Simulation summary

r²SCAN gives Sr2Co2CP2 (space group C2/m) a Co-site bond distance averaged over the first neighbor shell of 1.743 angstrom.